DFT results

Cu$_8$GaGe$_2$ in Immm was studied in GGA-PBEsol, where its bulk modulus B equals 135 GPa.
Within GGA-PBEsol, Ca$_3$PtPd$_8$ in R$\bar{3}$m is found to have a bulk modulus B of 129 GPa.
Within PET-OMat-S (machine-learned potential), La$_2$Pt$_4$Al$_3$Si in P$\bar{4}$m2 is found to have a bulk modulus B of 118 GPa.
Cd2Hf3O8 in C2/m was studied in PET-OMat-S (machine-learned potential), where its bulk modulus B equals 115 GPa.